Simulation summary

LDA predicts that Cu$_{3}$SrBaO$_{5}$ [C2/m, no. 12] (ordered C2/m structure with 100% unlike-atom pairs) (remark: doubtful: it includes the strain energy of another functional's geometry) has an E − E(Amm2 ordering) of 1.083 meV/atom.